Simulation summary

Within ωB97X-D3(BJ), gaseous LaBr⁻ (doublet, anion of: lanthanum monobromide) is found to have a lanthanum–bromine distance of 2.773 Å.